According to PET-OMat-S (machine-learned potential), CHf<sub>2</sub>N<sub>3</sub>Ti<sub>2</sub> [Pmm2, no. 25] has a mean atomic volume of 11 Å³/atom.
According to DFT-PBEsol, AgGaSeTe [I2<sub>1</sub>2<sub>1</sub>2<sub>1</sub>, no. 24] has a compression modulus of 53 GPa.
According to hybrid DFT (HSE06), Ru<sub>2</sub>Si<sub>2</sub>Yb [I4/mmm, no. 139] has a mean atomic volume of 17 Å³/atom.
At the DD-PBE0 level, ZnAl2O4 spinel [Fd-3m] (-0.5% biaxial strain in the (001) plane) shows a calculated energy band gap of 7.2 eV.
At the DFT (r2SCAN) level, AgCu<sub>2</sub>FrSeTe [C2/m, no. 12] (2 + 2 superlattice) shows a static ε<sub>r</sub> of 7.
According to DFT (r2SCAN), Al<sub>4</sub>Co<sub>5</sub>Sn [P4/mmm, no. 123] has a mean atomic volume of 12 Å³/atom.
At the PBEsol0 level, BaN<sub>2</sub>Se<sub>2</sub>Sr<sub>4</sub> [C2/m, no. 12] shows a mean atomic volume of 26 Å³/atom.
At the rVV10 level, HfPtS<sub>3</sub>Se<sub>3</sub>Sn [P1, no. 1] (remark: doubtful: the cell and its end members may not have kept one structure) shows an enthalpy of mixing ΔH<sub>mix</sub> from the P312 end members HfSnPtS<sub>6</sub> and HfSnPtSe<sub>6</sub> of -4.025 meV atom⁻¹.
At the DFT (r2SCAN) level, ordered Na<sub>0.5</sub>Li<sub>0.5</sub>HgI<sub>3</sub> [Cm, no. 8] shows a mean atomic volume of 38 Å³/atom.
At the DFT-PBEsol level, NbSnZr [I4/mmm, no. 139] shows a lowest q = 0 optical phonon frequency ν<sub>opt</sub> (minus sign if imaginary) of 85.11 cm-1.
At the DFT-PBEsol level, SSc<sub>2</sub> [P4/nmm, no. 129] shows a mean atomic volume of 20 Å³/atom.
At the DFT-PBEsol level, Au<sub>3</sub>Cu [Pm-3m, no. 221] (+2% biaxial strain in the (110) plane) (remark: doubtful: the k-mesh, or the interpolation on it, may be too coarse) shows a DOS near E<sub>F</sub> (about ±0.2 eV) of 0.323 states/eV per atom and a Fermi-surface average of v<sub>F</sub> of 8.306 10⁵ m/s.
At the DFT-PBEsol level, YScB4 [P6/mmm] shows a c<sub>33</sub> of 362.6 GPa, a c<sub>44</sub> of 182.1 GPa, an intraband plasma frequency ω<sub>p</sub> (isotropic average) of 5.309 eV, an intraband plasma frequency ω<sub>p</sub> (E ∥ ab) of 5.468 eV, a Drude plasma frequency for light polarized along c of 4.976 eV and a product of resistivity and electron mean free path, averaged over directions of 10.60 10⁻¹⁶ Ω m².
According to hybrid DFT (HSE06), BaSbY [P4/nmm, no. 129] (on the lattice of BaCaSb) has a DOS near E<sub>F</sub> (about ±0.2 eV) of 0.982 states/eV per atom.
At the r2SCAN+SOC level, BaAgSn [P63/mmc] shows a compression modulus of 39 GPa.
According to hybrid DFT (HSE06), AgO<sub>2</sub>Y [P6<sub>3</sub>/mmc, no. 194] (at 4 GPa) has a calculated smallest valence-to-conduction band gap at the same k-point of 4.400 eV.